## HfZr$_2$MoN$_4$ (P$\bar{6}$m2)
DFT-PBEsol results
elastic stiffness constant C$_{33}$: 525.8 GPa
elastic stiffness constant C$_{44}$: 102.2 GPa
isotropic Poisson ratio (VRH): 0.311
longitudinal acoustic velocity (polycrystalline average): 6.873 km s⁻¹
speed of sound (shear waves, polycrystal): 3.598 km s⁻¹
θ$_D$ from elastic constants: 536.4 K